With LDA (VWN), we obtain for UPt2In (space group No. 139) (biaxial ε∥ = +2%, (001) plane) a net spin moment of 0.0 μB/atom.

Calculations on SrLiBi (space group No. 187) with PET-MAD-S 1.6 (machine-learned potential) yield a VRH shear modulus G of 19.93 GPa, an isotropic Young's modulus in the Voigt–Reuss–Hill (VRH) scheme of 48.55 GPa, an elastic modulus C11 of 65.39 GPa, an elastic modulus C12 of 13.57 GPa, an elastic modulus C13 of 10.66 GPa and an elastic modulus C33 of 58.48 GPa.

With HSE06+D3, we obtain for C9H9NO2 (space group P-1) (+2.4% biaxial strain in the (001) plane, other dimensions held) a computed band gap of 4.2 eV.

With r2SCAN-L, we obtain for Ni3Te4 (space group No. 166) a DOS within ~0.2 eV of EF of 0.732 states/eV per atom.

With DFT (PBEsol), we obtain for TaNbSe8 (space group No. 89) a DOS within ~0.2 eV of EF of 0.258 states/eV per atom.

Calculations on Au2Ag4Sn3 (space group No. 2) with OFR2 yield a DOS within ~0.2 eV of EF of 0.329 states/eV per atom.

With DFT (r2SCAN), we obtain for Zr3NiLiCuAl3 (space group No. 190) a DOS within ~0.4 eV of EF of 0.555 states/eV per atom.

With DFT (PBEsol), we obtain for RuAg2Cu3 (space group No. 156) a formation energy per atom of 0.2 eV atom⁻¹.